At the HISS level, In2Ga2STe2Se [Pm] (remark: doubtful: it includes the strain energy of another functional's geometry) shows an energy of mixing from In2Ga2SSe3 and In2Ga2STe3 in the Pm structure of -3.482 meV/atom.